The reaction [CHO2]* + Mo(CO)6 → [CHO2]Mo(CO)5* + CO at a full inhibitor layer of HCOOH (bound by HCOOH + OH* → CHO2* + H2O; 4.1 per nm²), less one molecule per cell, on a-SiO2 with an OH site density of 4.1 sites/nm² (1.45 nm² cell) was studied in r²SCAN+rVV10 (remark: not checked against measurements; from a constrained structure, not a true saddle; one patch of a glass that a learned potential made; the slab has a lower form), where its ΔETS (vs. separated reactants) equals 0.66 eV and its activation barrier from the adsorbed state equals 1.55 eV.
Within r²SCAN+rVV10, the reaction [C4H10O3P]H* + Hf(NMe2)4 → [C4H10O3P]Hf(NMe2)3* + HNMe2 (Hf(NMe2)4 = tetrakis(dimethylamido)hafnium) at a full inhibitor layer of butylphosphonic acid (bound by BuPO3H2 → PC4H10O3* + ½ H2; 5.4 per nm²) on bare W(110) (1.48 nm² cell) (remark: not checked against measurements; from a constrained structure, not a true saddle) is found to have a ΔETS (vs. separated reactants) of 4.28 eV and an activation barrier from the adsorbed state of 4.97 eV.
The reaction Ru(dmbd)(CO)3 → Ru(dmbd)(CO)2* + CO* (Ru(dmbd)(CO)3 = tricarbonyl(2,3-dimethylbutadiene)ruthenium) at a full inhibitor layer of (dimethylamino)trimethylsilane (bound by SiMe3(NMe2) → SiC5H14N* + ½ H2; 1.9 per nm²) on clean Ru(0001) (1.57 nm² cell) was studied in optB88-vdW//r²SCAN+rVV10 (remark: not checked against measurements; from a constrained structure, not a true saddle; the inhibitors move aside, over an unknown barrier; the top may be a constrained point on the way into the layer), where its ΔETS (vs. separated reactants) equals 0.41 eV.